First-principles data

LDA run on MoIrCo6 (space group P4/mmm, No. 123) (remark: doubtful: the smearing may have much effect on the result) finished: average DOS within approximately ±0.2 eV of the Fermi level = 1.544 states/eV per atom, spin polarization near the Fermi level = 14.98 %, largest atomic spin magnetic moment = 0.799 μ_B
BEEF-vdW run on BaAgPb6 (space group P4/mmm, No. 123), using the BaAgIn6 cell parameters (remark: doubtful) finished: average DOS within approximately ±0.2 eV of the Fermi level = 0.378 states/eV per atom
r²SCAN run on TiNbSn2As2 (space group P4mm), +4.5% biaxial strain in the (001) plane finished: average DOS within approximately ±0.2 eV of the Fermi level = 0.439 states/eV per atom, strain-induced change in total energy = 56.24 meV/atom, average in-plane stress (tensile positive) = 8.931 GPa
r²SCAN run on VW8 (space group I4/mmm, No. 139) finished: average DOS within approximately ±0.2 eV of the Fermi level = 0.369 states/eV per atom
MVS run on TiV3In2Ge2 (space group P3m1, No. 156) finished: average DOS within approximately ±0.2 eV of the Fermi level = 0.811 states/eV per atom
r²SCAN run on GaIn3N2Sb2 (space group Pm), +1.2% uniaxial strain along [001] (remark: doubtful: the average over energy may be far from the value at the Fermi level itself, and can even change the other way) finished: average DOS within approximately ±0.2 eV of the Fermi level = 0.298 states/eV per atom
GGA-PBEsol run on LuMoN2 (space group R-3m, No. 166), using the ScMoN2 cell parameters finished: average DOS within approximately ±0.2 eV of the Fermi level = 0.329 states/eV per atom, average v_F = 5.318 10⁵ m/s
MS2 run on dhcp aluminum, (0001)-plane biaxial strain: +2.25%, cell clamped out of plane finished: average DOS within approximately ±0.2 eV of the Fermi level = 0.403 states/eV per atom, average v_F = 13.08 10⁵ m/s, strain-induced change in total energy = 9.765 meV/atom, average in-plane stress (tensile positive) = 3.793 GPa
LDA run on Zr2CoNiPb2 (space group P-4m2, No. 115) finished: average DOS within approximately ±0.2 eV of the Fermi level = 1.263 states/eV per atom, largest atomic spin magnetic moment = 0.000 μ_B
r²SCAN run on ordered SrZn2Ge0.5Si1.5 (space group P-4m2, No. 115), (001) biaxial strain, ε = +2% finished: average DOS within approximately ±0.2 eV of the Fermi level = 0.225 states/eV per atom, strain-induced change in total energy = 6.423 meV/atom, average in-plane stress (tensile positive) = 2.501 GPa
WC run on FeTe3 (space group P21/m, No. 11) finished: average DOS within approximately ±0.2 eV of the Fermi level = 0.730 states/eV per atom
WC run on UAl2 (space group Fd-3m), +0.8% uniaxial strain along [001] finished: average DOS within approximately ±0.2 eV of the Fermi level = 1.744 states/eV per atom, spin polarization near the Fermi level = 33.96 %, largest atomic spin magnetic moment = 1.926 μ_B
HSE run on SnGeCSi5 (space group P222, No. 16), +3% uniaxial deformation along [001], cell otherwise fixed finished: average DOS within approximately ±0.2 eV of the Fermi level = 0.056 states/eV per atom
GAM run on Mo4IrRhCu2 (space group P4/mmm) finished: average DOS within approximately ±0.2 eV of the Fermi level = 1.231 states/eV per atom
HSE run on Sn2Te3 (space group R-3m, No. 166), (0001) biaxial strain, ε = +1.5% finished: average DOS within approximately ±0.2 eV of the Fermi level = 0.297 states/eV per atom
LDA run on RhCu (space group P3m1), at 2 GPa finished: average DOS within approximately ±0.2 eV of the Fermi level = 1.058 states/eV per atom, average v_F = 3.360 10⁵ m/s
r2SCAN+rVV10 run on CdSnSSe (space group Pmm2), at 8 GPa finished: average DOS within approximately ±0.2 eV of the Fermi level = 0.195 states/eV per atom
r²SCAN run on Ta2Cr3 (space group I4/mmm, No. 139) finished: average DOS within approximately ±0.2 eV of the Fermi level = 0.692 states/eV per atom
vdW-DF3-opt2 run on Co2NiAl5 (space group I4mm) finished: average DOS within approximately ±0.2 eV of the Fermi level = 0.562 states/eV per atom
r²SCAN run on FePd2Co2Pt4 (space group Cm, No. 8) finished: average DOS within approximately ±0.2 eV of the Fermi level = 0.629 states/eV per atom, spin polarization near the Fermi level = -36.23 %, largest atomic spin magnetic moment = 3.379 μ_B
LDA run on GeSiC (space group Ima2, No. 46), at p = 3 GPa finished: average DOS within approximately ±0.2 eV of the Fermi level = 0.385 states/eV per atom
r2SCAN-L run on Mg4Pt3Cd (space group P4/mmm, No. 123) finished: average DOS within approximately ±0.2 eV of the Fermi level = 0.320 states/eV per atom
optB88-vdW run on Ba2InP2 (space group Cmc21, No. 36) (remark: doubtful) finished: average DOS within approximately ±0.2 eV of the Fermi level = 0.296 states/eV per atom
AM05 run on RhCu2 (space group Cmcm, No. 63), using the NiCu2 cell parameters finished: average DOS within approximately ±0.2 eV of the Fermi level = 0.966 states/eV per atom
rev-vdW-DF2 run on MoTiS2Se2 (space group P-6m2, No. 187) finished: average DOS within approximately ±0.2 eV of the Fermi level = 0.456 states/eV per atom
r²SCAN run on CrMo7 (space group P4/mmm, No. 123) finished: average DOS within approximately ±0.2 eV of the Fermi level = 0.545 states/eV per atom
GGA-PBEsol run on Fe5Pb (space group Cmmm, No. 65) finished: average DOS within approximately ±0.2 eV of the Fermi level = 0.791 states/eV per atom, spin polarization near the Fermi level = -30.19 %, largest atomic spin magnetic moment = 2.543 μ_B
vdW-DF-C09 run on Hf3Zr3PtSb2 (space group P-62m, No. 189) finished: average DOS within approximately ±0.2 eV of the Fermi level = 0.641 states/eV per atom
GGA-PBEsol run on CuZnGa2 (space group Cmcm, No. 63), (010) biaxial strain, ε = -1% finished: average DOS within approximately ±0.2 eV of the Fermi level = 0.260 states/eV per atom, strain-induced change in total energy = 1.774 meV/atom, average in-plane stress (tensile positive) = -1.614 GPa
TASK run on CuInSTe (space group R3m, No. 160) finished: average DOS within approximately ±0.2 eV of the Fermi level = 0.186 states/eV per atom
HSE run on ordered W1.5Mo1.5Ni (space group P4mm, No. 99) finished: average DOS within approximately ±0.2 eV of the Fermi level = 0.629 states/eV per atom
v2-sregTM run on Hf4C2AsSe (space group P-6m2), -2.25% biaxial strain in the (0001) plane finished: average DOS within approximately ±0.2 eV of the Fermi level = 0.285 states/eV per atom